Calculations on the etch step (*Ge)3Ge(NH2) + HCl(g) → (*Ge)2GeCl(NH2) + *GeH (HCl breaking the Ge-Ge back bond) on Ge(111) with one H bonded to every outermost Ge atom (surface unit cell of 1.25 nm²) with rev-vdW-DF2//r2SCAN+rVV10 (remark: not checked against measurements) yield a reaction energy from the separated reactants to the product of 0.34 eV.
Calculations on a surface O atom (bonded to 2 H and Hf; donating 2 H bonds to O; 2.9 Å below the adsorbate-free surface's top heavy atom) beside reacted BuPO3H2 (split into C4H10O3P (on Hf) and H (on O)) on a-HfO2 (6.7 OH/nm²) (surface coverage 0.42 nm⁻²) with HSE06 ΔSCF on r2SCAN+rVV10 geometries (remark: its lab check passed, but had no case like this; one small patch, and a learned potential made the glass; other products may be lower) yield a BE(O 1s) relative to E_vac of the surface prior to adsorption (single-line experimental calibration) of 536.89 eV and an O 1s binding energy shift relative to the substrate peak of 2.55 eV.
Calculations on Fe on Ga's site next to Mg on Ga's site in β-Ga2O3 (C2/m) (charge -1, spin 5/2, on the Ga site with 6 O at a mean 2.00 Å and the Ga site with 6 O at a mean 2.00 Å, about C1 symmetry, nucleus: O with 2 Ga at 1.84 to 1.97 Å, 1 Fe at 2.07 Å and 1 Mg at 2.14 Å, 2.07 Å from the atom with the most spin) with PBEsol on HSE06 geometries yield a ¹⁷O isotropic hyperfine coupling constant of -11.5 MHz, an anisotropic part b of the ¹⁷O hyperfine interaction (A∥ = a_iso + 2b) of -2.58 MHz and an integrated spin magnetization in the atom's Voronoi volume of 0.107 electrons.
With r2SCAN+rVV10, we obtain for a loss peak (mostly the O-H stretch of hydrogen-bonded OH bonded to Hf and Si) in the infrared difference spectrum (after less before, reacting groups only, field normal to the surface, 20 cm-1 line width) of the step O-HfBr3* + H2S → O-HfBr2(SH)* + HBr (earlier: HfBr4 binds at O-H and loses Br as HBr) on OH-terminated α-cristobalite SiO2(101) with 4.9 single Si-OH groups per nm² (1.6 nm² supercell) (remark: such values missed their lab check in r2SCAN+rVV10; the product may have lower forms) a harmonic wavenumber of 3511 1/cm.
Calculations on a C atom (in C4H12HfN2; bonded to 3 H and N; one of 4 alike) of the adsorbed product of the step O-H* + O-Hf(NMe2)3* → (O)2Hf(NMe2)2* + HNMe2 (earlier: Hf(NMe2)4 binds at O-H and loses NMe2 as HNMe2) on hydroxylated m-ZrO2(-111) slab with 4.5 bridge-bonded OH per nm² of surface (surface coverage 0.75 nm⁻²) with r2SCAN on r2SCAN+rVV10 geometries (remark: the product may have lower forms) yield a Bader charge on C in the ground state of 0.37 e, a net Bader charge of the core-ionized carbon atom, core-hole charge included of -0.74 e, a Bader electrons gained by the adsorbate upon core-hole creation (overestimates the charge transfer) of 0.16 and a difference between the highest and lowest initial-state C 1s shifts of like atoms of 0.37 eV.
With r²SCAN, we obtain for Mg on Zn's site next to Zn on Ga's site in InGaZnO4 (P2/m) (with its cations ordered, net spin 1 μB at charge 0 and 0 μB at charge -1) a total mass-weighted distortion ΔQ (0/-1) of 1.11 amu^½ Å and a largest shift in atomic position between the relaxed 0 and -1 charge states of 0.10 angstrom.
With rev-vdW-DF2//r2SCAN+rVV10, we obtain for the removal of one surface atom as WF5(g) on slab of W(110) with preadsorbed O (0.50 ML, 2×1 pattern, threefold hollow positions) and 10.6 F atoms subsequently adsorbed per nm² (surface unit cell of 1.13 nm²) (remark: not checked against measurements; a rebuilt layer, which a real surface needn't reach; an upper bound) a lowest removal energy found among the sites, with any ligands supplied by the surface of 2.12 eV.
With LAK with a full core hole on r2SCAN geometries, we obtain for an O atom (of a hydroxyl; neighbours Ga at 1.86 Å (which has 4 O), Ga at 1.96 Å (5 O); H at 0.982 Å; 0.98 Å from the defect) at interstitial H (charge +1; as a hydroxyl; nearest metals Ga at 2.3 Å, Ga at 2.4 Å, Ga at 2.5 Å, Ga at 2.8 Å and Ga at 3.4 Å) in indium gallium oxide (amorphous, 1 In per 5 Ga) (1 eV broadening, energies calibrated against the measured ZnO peak) (remark: such values missed their lab check; a learned potential made the glass; includes a lasting rearrangement of the glass) an O K-edge absorption threshold (taken at a cross-section of 0.25 Mb) of 534.23 eV, a spectral centroid Ec of the oxygen K-edge absorption in the range 528 to 548 eV of 539.85 eV and an O K-edge XAS peak position (only peak) of 537.6 eV.
With r2SCAN-D4/SMD//B3LYP-D4, we obtain for hydrolysis of the Si–O bond in the SiO2 cluster model SiF3-OSi(OH)3 by H2O in aqueous solution (associative route in pure H₂O, 2 explicit waters in addition to the reactants) (remark: this method missed its lab check) a ΔG(INT3, adduct) vs. separated reactants at 25 °C of 18.7 kJ/mol, a Gibbs free energy change at 25 °C on going from the separated reactants to transition state 4 (breaking of the Si-O bond) of 27.8 kJ/mol and a G_rel of the product complex (25 °C, reference: infinitely separated reactants) of 10.5 kJ/mol.
Calculations on Ga at the Si position paired with vanadium at the Si position in 4H-silicon carbide (on a hexagonal Si lattice site and a quasi-cubic Si lattice site, respectively, total spin moment 0 μB in the 0 charge state and 1 μB in the -1 charge state) with HISS + one-dimensional multiphonon theory with HSE06 coupling (remark: other routes probably dominate; such values missed their lab check badly, and real capture can be far faster) yield a hole-capture cross section of the -1 charge state at 300 K, direct multiphonon process of 6.1e-19 cm².
With TASK, we obtain for N replacing O, plus added H, near the interface of an amorphous Al2O3 layer on amorphous InGaZnO4 (a-InGaZnO4 side of interface 1, d = 0.2 Å) (remark: one site in one model; a metastable level in HSE06; the glass itself may hold the carrier; the passivant doesn't stay bonded at the defect; includes a wider rearrangement of the stack; the same calculation in HSE06 missed its lab check) an E(+3/+2) − EV, with EV of amorphous InGaZnO4 of 0.84 eV.
Calculations on an O atom (bonded to 1 In and 2 Ga; 3.94 Å from the defect) at an O vacancy (charge 0; the missing O was bonded to 2 In, 1 Ga and 1 Zn; nearest metals Zn at 1.4 Å, In at 1.8 Å, In at 2.3 Å, Ga at 2.7 Å and Ga at 3.8 Å) in a-InGaZnO (In:Ga:Zn = 2:3:1) with r²SCAN (remark: such values missed their lab check; a learned potential made the glass) yield an oxygen-17 quadrupolar coupling C_Q of 5.31 MHz and a quadrupolar asymmetry parameter ηQ of 0.30.
Calculations on N_O-Ti_Mg in MgO (magnesium oxide) (charge -1, spin 1, about C2 symmetry, nucleus: O with 6 Mg at 2.09 to 2.12 Å, 4.71 Å from the atom with the most spin, mean of 4 alike) with HSE yield a principal component of A(¹⁷O) with the smallest absolute value of -0.26 MHz, an intermediate-magnitude principal value of the ¹⁷O hyperfine tensor of -0.28 MHz, a ¹⁷O principal hyperfine coupling constant (largest in magnitude) of -0.65 MHz and a core-polarization contribution to the ¹⁷O isotropic hyperfine coupling constant of 0.02 MHz.
With GGA-PBEsol, we obtain for perovskite SrTiO3:Ca,Hf (4 Ca_Sr + 4 Hf_Ti per 8 f.u.) (single-domain crystal at 0 K modeled by one zero-stress SQS, strain held fixed, space group P1, pseudocubic lattice constants a ≤ b ≤ c) (remark: the same calculation in r2SCAN+rVV10 missed its lab check; the perovskite cell's tilts and polarity may come from its cation order; seems to include a switch that may be irreversible; the cell is polar, so this may be a frozen ferroelectric's response; omits the quantum motion that keeps real SrTiO3 non-polar) an a-axis relative permittivity between −1 and +1 MV/cm of 99.0, a P_ind at 1 MV/cm along the less polarizable of +a and −a of 5.32 μC/cm², an ESD at 1 MV/cm along a (stiffer bias polarity) of 2.49 J/cm³, a dielectric polarisation induced along a by a 1 MV cm⁻¹ field in the higher-permittivity sense of 12.04 μC/cm² and a Wst (1 MV/cm, E ∥ a, softer sense) of 4.42 J/cm³.
With ωB97M-V/SMD//B3LYP-D4 with 12 explicit outer waters, we obtain for the reaction [Ti(H2O)6]³⁺ + C2H6O7P2²⁻ ⇌ [Ti(C2H6O7P2)(H2O)4]⁺ + 2 H2O in aqueous solution (ligand, in any protonation state: 1-hydroxyethane-1,1-diphosphonate) (remark: this method missed its lab check; the method's mean absolute error on like measurements is 2.5 log units) a log₁₀ K_bind (25 °C) of 8.3 and a standard Gibbs free energy of reaction at 25 °C of -47.3 kJ/mol.
Calculations on the gas-phase dissociation Y(NH2)(NEtMe)2⁺ (rearranged) → Y(NH2)(NEtMe)⁺ (rearranged) + NEtMe with ωB97M-V//ωB97X-D3(BJ) (remark: not checked against measurements) yield an energy of dissociation at 0 K of 1.94 eV.
With optB88-vdW//rev-vdW-DF2, we obtain for the CH3CH2OH* → CH3CH2O* + H* step on ruthenium(0001) carrying 3.1 preadsorbed N,N'-dimethylacetamidinate (Me-amd) ligands per nm² (1.59 nm² cell, Me-amd: N,N'-dimethylacetamidinate) (remark: the same calculation in rev-vdW-DF2 missed its lab check on clean surfaces' barriers; it binds differently on the clean surface; the clean surface's cell may differ in width) a change in transition-state energy from the clean surface, with both energies relative to the gas of 0.35 eV.
With LAK on r2SCAN geometries, we obtain for an O atom (bonded to 3 In; 3.54 Å from the defect) at an O vacancy holding one H (charge +1; as H on metal; the missing O was bonded to 3 In and 1 Ga; nearest metals In at 2.1 Å, Ga at 2.2 Å, In at 2.2 Å, In at 2.5 Å and In at 3.4 Å) in indium gallium oxide (amorphous, 3 In per 1 Ga) (remark: such values missed their lab check; a learned potential made the glass) an oxygen-17 quadrupolar coupling C_Q of 3.84 MHz.
Calculations on an O atom (neighbours Zn at 1.95 Å (which has 4 O), Zn at 2.04 Å (5 O), Zn at 2.05 Å (4 O), Zn at 2.11 Å (4 O); 1.92 Å from the defect) at an O vacancy (charge +2; the missing O was bonded to 4 Zn; nearest metals Zn at 1.9 Å, Zn at 2.0 Å, Zn at 2.1 Å, Zn at 2.5 Å and Zn at 2.9 Å) in amorphous In-Zn oxide (In:Zn = 1:5) (1 eV broadening, energy scale calibrated to ZnO's measured peak) with LAK with a full core hole on r2SCAN geometries (remark: such values missed their lab check; a learned potential made the glass) yield an O K-edge absorption threshold (taken at a cross-section of 0.25 Mb) of 532.00 eV, a spectral centroid Ec of the oxygen K-edge absorption in the range 528 to 548 eV of 538.17 eV, an O K-edge XAS peak position (1st of 2 peaks) of 534.6 eV and an O K-edge absorption peak energy (2nd of 2 peaks) of 543.1 eV.
Calculations on the aqueous cleavage of the Si-O bond of Si(C(CH3)3)(CH3)2-OSiH3 (a cluster model of a silylated oxide or low-k film) by F⁻ (1 M etchant, 3 more waters treated explicitly, direct channel with no intermediate adduct, distinct from the lowest-lying path found) with r2SCAN-D4/SMD//B3LYP-D4 (remark: this method missed its lab check) yield an overall free-energy barrier ΔG‡ (25 °C, largest climb from the reactants or any earlier minimum) of 109.9 kJ/mol.
Calculations on one Si atom on free-standing monolayer 1H-MoS2 with a double S vacancy spanning both faces at minimum separation (at the penetration transition state) with r2SCAN+rVV10 (remark: bonds of the sheet break open) yield a guest harmonic frequency ω (highest mode, sheet held rigid) of 465 1/cm and a guest harmonic frequency ω (mode 2 in descending order, sheet held rigid) of 464 1/cm.
Calculations on vacancy-assisted Al migration in HfB2 (hafnium diboride) (P6/mmm) (substitutional on the Hf site, paired with V_Hf) with optB86b-vdW on r2SCAN geometries (remark: the same calculation in r2SCAN missed its lab check; may not be converged with the cell's size; an upper bound; a lower path may be missing) yield an activation energy of diffusion at a fixed vacancy concentration of 5.33 eV.
With r2SCAN on HSE06 geometries, we obtain for Li_Zn-Vac_Zn in ZnO (zinc oxide) (q = -1, S = 1, approximate C1 symmetry) a net unpaired spin on all lithium atoms combined of 0.00 electrons, a net unpaired spin on all oxygen atoms combined of 1.88 electrons and a net unpaired spin on all zinc atoms combined of 0.12 electrons.
Calculations on the homogeneous gas-phase protolytic reaction between HfF3I and HI producing HfF2I2 and HF with transition-state theory with Eckart tunneling on PBE0-D3(BJ)//ωB97X-D3(BJ) (remark: the same calculation in ωB97M-V missed its lab check on rates) yield a base-10 logarithm of the limiting high-pressure rate constant k∞ in cm³ molecule⁻¹ s⁻¹ at 100 °C of -17.2, a base-10 logarithm of the limiting high-pressure rate constant k∞ in cm³ molecule⁻¹ s⁻¹ at 200 °C of -16.3, a base-10 logarithm of the limiting high-pressure rate constant k∞ in cm³ molecule⁻¹ s⁻¹ at 300 °C of -15.8 and a base-10 logarithm of the limiting high-pressure rate constant k∞ in cm³ molecule⁻¹ s⁻¹ at 400 °C of -15.3.